[r2SCAN on HSE06 geometries] wurtzite AlN, Os(Al), q = -2, S = 3/2, approximately C_3v symmetry: integrated spin density summed over all Al sites = 0.36 electrons, integrated spin density summed over all N sites = 0.71 electrons, integrated spin density summed over all Os sites = 1.92 electrons
[DD-PBE0 on HSE06 geometries] alpha-Al2O3 in R-3c, Hg on Al's site, charge +1, spin 1, about C3 symmetry: integrated spin density summed over all Al sites = -0.03 electrons, integrated spin density summed over all Hg sites = 0.43 electrons, integrated spin density summed over all O sites = 1.60 electrons